DFT (r2SCAN) gives a (110)-oriented Ca₂V₂O₇ surface (No. 2) a surface energy per unit area of 0.57 J/m^2.